First-principles data

When monoclinic CdZnSr<sub>4</sub>P<sub>2</sub>As<sub>2</sub> [Pm, No. 6] is calculated with DFT-r2SCAN (remark: doubtful: the cell and its end members may not have kept one structure), the ΔH<sub>mix</sub> relative to Sr<sub>2</sub>ZnPAs (P21/m) and Sr<sub>2</sub>CdPAs (P21/m) is 15.29 meV atom⁻¹.